Calculated properties

Within PBEsol, AlB3P2As2 (P3m1) is found to have a bulk modulus of 114 GPa.